DFT results

formula	symmetry	case	functional	remark	surface energy [J/m²]	observed
GeSc2Se2Te2	Imm2	(100) surface, 5.6 Å film	PBE	doubtful: it includes the strain energy of another functional's geometry	0.06	-
GaPd2(001)	Pnma	15.6 Å thin film	PBEsol	-	1.70	-
RuIr	P-6m2	(11-20) surface, 4.1 Å film	PBEsol	-	3.52	-
Li5Mg(10-10)	P-62m	9.1 Å thin film	RPBE	doubtful: it includes the strain energy of another functional's geometry	0.55	-
Y2Sc3N5	Immm	(010) surface, 4.7 Å film	PBE	-	0.97	-
WC-type NbN	P-6m2	(11-20) surface, 5.9 Å film	SevenNet-0 (machine-learned potential)	-	2.14	-
antifluorite Mg2Sn	Fm-3m	(111) surface, 15.6 Å film	PBEsol+D3(BJ)	doubtful: it includes the strain energy of another functional's geometry	0.74	-
orthorhombic platinum silicide(100)	-	11.2 Å thin film	PET-OMAD-S (machine-learned potential)	-	1.64	-
Cd5S4Se	R3m	(11-20) surface, 6.3 Å film	PET-OMat-S (machine-learned potential)	-	0.35	-
Rh3Te2	Cmcm	(100) surface, 7.4 Å film	PBE	doubtful: it includes the strain energy of another functional's geometry	0.65	-
hcp nickel(0001)	-	16.3 Å thin film	WC	doubtful: it includes the strain energy of another functional's geometry	2.18	Ni (Fm-3m): mean surface energy = 2.28 J/m²
AuTl2	I4/mcm	(101) surface, 9.1 Å film	optB88-vdW	doubtful: it includes the strain energy of another functional's geometry	0.52	-
AlGaInSb3(100)	Imm2	4.4 Å thin film	r2SCAN+SOC	doubtful: it includes the strain energy of another functional's geometry	0.45	-
cubic strontium disilicide(001)	-	8.2 Å thin film	SCAN	doubtful: it includes the strain energy of another functional's geometry	0.95	-
MgO	Fm-3m	(110) surface, 10.5 Å film	r2SCAN+D4	-	2.63	MgO (Fm-3m): mean surface energy = 1 J/m² (298 K)
C2Hf3N(001)	Immm	9.7 Å thin film	PBEsol	-	4.32	-